## diffusion of the B interstitial or interstitialcy along the Σ5 (210)[001] symmetric tilt grain boundary in diamond-cubic Si, defect charge state 0
r2SCAN meta-GGA results
remark: not checked against measurements
segregation energy from the same defect in bulk Si (negative if bound): -1.16 eV